DFT results

Formula, Symmetry, System, Functional, ε(0)
La2SH4, R-3m, on the lattice of Ac2SH4, GGA-PBEsol, 18